First-principles data

formula	system	theory	remark	quadrupole coupling C_Q of ⁶⁷Zn [MHz]	field-gradient asymmetry η
low-density a-InGaZnO4 model with ρ = 4.75 g·cm⁻³	Zn atom (neighbours O at 1.89, 1.91 and 2.20 Å; H at 1.65 Å; nearest metal Ga at 2.96 Å; 1.65 Å from the defect) at an O vacancy holding one H (charge +1; as H on metal; the missing O was bonded to 1 In, 1 Ga and 2 Zn; nearest metals Zn at 1.7 Å, Zn at 1.9 Å, Ga at 2.2 Å, In at 2.5 Å and Zn at 3.1 Å)	LAK on r²SCAN geometries	such values missed their lab check; a learned potential made the glass	31.3	0.68